| compound | space group | case | theory | remark | result |
|---|---|---|---|---|---|
| BeHoKF6 | P2_1/m | F 1s core level | hybrid DFT (HSE06) | - | binding energy from the valence band top 679.43 eV |
| Mg2Ca2GeSi | P4mm | - | r2SCAN with spin–orbit coupling | The undoped crystal's own electrons and holes change the coefficient by 10 μV/K or more up to 10¹⁸ per cm³ at 300 K, up to 10¹⁹ at 600 K and up to 10²⁰ at 900 K, and the second set's often at heavier doping and lower temperature too. Those values hang on the gap, and on giving electrons and holes the same relaxation time. r2SCAN usually makes a gap too narrow. HSE06 gives these bands a gap of 0.45 eV | undoped conductivity over relaxation time (300 K) 0.021 ×10¹⁸ per Ω m s; undoped conductivity over relaxation time (600 K) 0.89 ×10¹⁸ per Ω m s; undoped conductivity over relaxation time (900 K) 3.9 ×10¹⁸ per Ω m s |
| Ag3WO3F3 | R3 | - | DFT (r2SCAN) | - | strongest Raman line 885 cm-1; strongest Raman line percent of area 64; strongest Raman line efficiency 1400 ×10⁻⁹ per cm per sr; total Raman efficiency 2200 ×10⁻⁹ per cm per sr; mean electronic permittivity 4.01 |
| AuGeP | C2 | at 300 K | DFT (r2SCAN) | - | frequency below which heat is carried (50%) 48 cm-1; frequency below which heat is carried (90%) 82 cm-1 |
| Nd2CuS2O14Te2 | P-1 | - | DFT (r2SCAN) | - | rms displacement along one axis at 298 K (Nd) 0.082 Å; rms displacement along one axis at 298 K (Cu) 0.090 Å; rms displacement along one axis at 298 K (Te) 0.085 Å; rms displacement along one axis at 298 K (S) 0.087 Å; rms displacement along one axis at 298 K (O) 0.112 Å |
| Ba5B4TeO14 | P4/mnc | at 300 K | DFT (r2SCAN) | - | frequency below which heat is carried (50%) 46 cm-1; frequency below which heat is carried (90%) 293 cm-1 |
| Hf2N2Se | P-3m1 | at 600 K | DFT (r2SCAN) | - | frequency below which heat is carried in 100 nm grains (50%) 106 cm-1; frequency below which heat is carried in 100 nm grains (90%) 201 cm-1 |
| GaBaON | Pca2_1 | - | DFT (r2SCAN) | - | refractive indices for light polarised (along a) 2.129; refractive indices for light polarised (along b) 2.197; refractive indices for light polarised (along c) 2.164 |
| CdTe | P6422 | electrons | r2SCAN with spin–orbit coupling | The undoped crystal's own electrons and holes change the coefficient by 10 μV/K or more up to 10¹⁸ per cm³ at 900 K, and the second set's often at heavier doping and lower temperature too. Those values hang on the gap, and on giving electrons and holes the same relaxation time. r2SCAN usually makes a gap too narrow. HSE06 gives these bands a gap of 0.81 eV | Seebeck coefficient at 300 K (doping 1e+18 per cm³) -166 μV/K; Seebeck coefficient at 300 K (doping 1e+19 per cm³) -52 μV/K |
| WMg2AgO6 | P1 | - | r2SCAN and HSE06 | signs depend on the cell's orientation | piezoelectric stress coefficient (e21) 0.06 C/m²; piezoelectric stress coefficient (e22) 0.55 C/m²; piezoelectric stress coefficient (e23) 0.40 C/m²; piezoelectric stress coefficient (e24) 0.47 C/m²; piezoelectric stress coefficient (e25) 0.24 C/m²; piezoelectric stress coefficient (e26) 0.21 C/m² |
| AlSbO4 | I4_1md | at 600 K | DFT (r2SCAN) | - | frequency below which heat is carried (50%) 97 cm-1; frequency below which heat is carried (90%) 259 cm-1 |
| RbTbS2 | R-3m | holes | hybrid DFT (HSE06) | - | Seebeck coefficient at 600 K (doping 1e+18 per cm³) 654 μV/K; Seebeck coefficient at 600 K (doping 1e+19 per cm³) 456 μV/K; Seebeck coefficient at 600 K (doping 1e+20 per cm³) 262 μV/K; Seebeck coefficient at 600 K (doping 1e+21 per cm³) 100 μV/K |
| In2CuAgS4 | I-42m | - | r2SCAN with spin–orbit coupling | The undoped crystal's own electrons and holes change the coefficient by 10 μV/K or more up to 10¹⁹ per cm³ at 600 K and up to 10²⁰ at 900 K, and the second set's often at heavier doping and lower temperature too. Those values, of which some even have their sign reversed, hang on the gap, and on giving electrons and holes the same relaxation time. r2SCAN usually makes a gap too narrow. HSE06 gives these bands a gap of 1.09 eV | undoped carriers of each sign (300 K) 1.8e+16 per cm³; undoped carriers of each sign (600 K) 1.1e+18 per cm³; undoped carriers of each sign (900 K) 6.1e+18 per cm³ |
| NbLiO2 | R3m | at 300 K | DFT (r2SCAN) | - | median free path (heat carriers) 29 nm; median speed (heat carriers) 5.1 km/s; median lifetime (heat carriers) 5.2 ps |
| AlAgSiS4 | I-4 | conduction-band electrons | HSE06 with spin–orbit coupling | - | highest power factor over relaxation time (with a coefficient of at least 100 microvolt per K, 300 K) 7.0 ×10¹⁰ W/(m K² s) |
| Ca2GeSiN4 | I-4 | holes in the valence band | r2SCAN with spin–orbit coupling | - | highest power factor over relaxation time (300 K) 34 ×10¹⁰ W/(m K² s); highest power factor over relaxation time (600 K) 48 ×10¹⁰ W/(m K² s); highest power factor over relaxation time (900 K) 48 ×10¹⁰ W/(m K² s) |